Calculated properties

cyclo[CH₂CH₂CHCHCH₂CHCHCH]* → cyclo[CH₂CHCHCHCH₂CHCHCH]* + H* on θ-CuAl₂(001) with Al termination was studied in rev-vdW-DF2 (remark: not checked against measurements), where its ΔEr (each adsorbed species calculated separately) equals 0.28 eV.
the reaction [CH3][N]1[Si]2[N]([CH3])[C]12[CH3]* → cyclo[C(CH3)(NCH3)N(CH3)Si]* on Ir(111) was studied in optB88-vdW//rev-vdW-DF2 (remark: not checked against measurements), where its ΔEr (each adsorbed species calculated separately) equals 0.62 eV.
The reaction MoO2Cl2 → MoOCl2* + O* (dissociative adsorption) on clean (111) surface of Al (slab model with a 1.10 nm² lateral cell) was studied in rev-vdW-DF2//r2SCAN+rVV10 (remark: not checked against measurements; other bonds change too), where its product energy referenced to the separated reactants equals -4.04 eV.
Within rev-vdW-DF2//r2SCAN+rVV10, the reaction C3H9OSi* + H2 → C3H10OSi + H* at a full inhibitor layer of (dimethylamino)trimethylsilane (bound by SiMe3(NMe2) + H* → SiC3H9* + C2H7N; 2.8 per nm²) on Cu₂O(100) with bridging OH at an areal density of 5.6/nm², standing in for copper's native oxide (1.43 nm² of surface per supercell) (remark: r2SCAN+rVV10 missed its lab check on layers' densities and losses) is found to have a ΔEr for non-interacting reactants going to non-interacting products of 0.37 eV.
Within optB88-vdW//rev-vdW-DF2, the reaction Mo(EtCp)2* → Mo(cyclo[C(CHCH3)CHCHCHCH])(EtCp)* + H* on Mo(110) (remark: this method puts whole depositions too far uphill) is found to have a ΔEr (each adsorbed species calculated separately) of -0.51 eV.
Within r2SCAN+rVV10//rev-vdW-DF2, the reaction H2* + Br* → HBr* + H* on Al-terminated Al3Ti(110) (remark: not checked against measurements) is found to have a ΔEr (each adsorbed species calculated separately) of 1.19 eV.
the decomposition of chemisorbed or physisorbed CH₃CH(CH₃)NCH₂ to surface-bound CH₃CH(CH₃)NCH and H on Ni/Si-terminated NiSi(111) was studied in optB88-vdW//rev-vdW-DF2 (remark: not checked against measurements), where its ΔEr (each adsorbed species calculated separately) equals 0.08 eV.
Within HSE06-D3(BJ)//r2SCAN+rVV10, the reaction O-H* + Hf(NMe2)4 → O-Hf(NMe2)3* + HNMe2 (Hf(NMe2)4 = tetrakis(dimethylamido)hafnium) at a full inhibitor layer of aniline (bound by aniline + OH* → C6H6N* + H2O; 4.2 per nm²) on amorphous HfO₂ film surface with an areal OH density of 6.7/nm² (1.19 nm² of surface per supercell) (remark: not checked against measurements; a surface atom is drawn up, over an unknown barrier; one patch of a glass that a learned potential made) is found to have a ΔE_rxn (separated reactants → adsorbed products) of 0.19 eV and a ΔEr for non-interacting reactants going to non-interacting products of 0.53 eV.